First-principles data

Within MACE-MPA-0 (machine-learned potential), Ag4InGaO8 (I-4, tetragonal) (remark: doubtful: the cell and its end members may not have kept one structure) is found to have an enthalpy of mixing ΔH_mix from the I41/a end members Ag2InO4 and Ag2GaO4 of 10.54 meV/atom.